We ran r2SCAN meta-GGA on ZnSe (F-43m) with 6.25% of the Zn atoms replaced by Cu (1.4×10²¹ cm⁻³) (periodic dopants in charge state q = 0, undoped lattice parameters from r2SCAN) (remark: not checked against measurements) and found that its Δ(EV − EF) due to SOC for the undoped host with rigid bands at the same hole concentration p is 0.102 eV.
When InSb:S (F-43m, N_S = 4.5×10²⁰ cm⁻³, 3.12% of Sb sites) (host at its undoped r2SCAN+rVV10 lattice constants, with regularly spaced neutral dopants) is calculated with r2SCAN meta-GGA (remark: not checked against measurements), the spin-orbit correction to the Fermi energy measured from the conduction band minimum of the undoped host with rigid bands at the same electron density is -0.122 eV.
We ran r2SCAN meta-GGA on InAs:Mn (F-43m, N_Mn = 5.6×10²⁰ cm⁻³, 3.12% of In sites) (host at its undoped r2SCAN+rVV10 lattice constants, with regularly spaced neutral dopants) (remark: not checked against measurements) and found that its Δ(EV − EF) due to SOC for the undoped host with rigid bands at the same hole concentration p is 0.095 eV.
When γ-InSe in space group R3m with Cd on 2% of its In sites, N(Cd) = 3.4×10²⁰ cm⁻³ (bulk layered crystal, periodic array of neutral dopants, site beside 3 Se and 1 In (in its layer's upper half, along z), at the undoped r2SCAN+rVV10 lattice, site symmetry 3m) is calculated with r2SCAN on r2SCAN+rVV10 geometries (remark: not checked against measurements; another form is close in energy, and other methods may prefer it), the Δ(EV − EF) due to SOC for the undoped host with rigid bands at the same hole concentration p is 0.012 eV.